Computed values

formula	space group	theory	remark	electron mean free path at 300 K [nm]
BaAuGe	P-6m2	PBEsol	-	2.177
Ni2In	Fd-3m	PBEsol	doubtful	2.728
PtGaGe	F-43m	r2SCAN	-	7.900
PtAlSi	F-43m	r2SCAN	-	11.73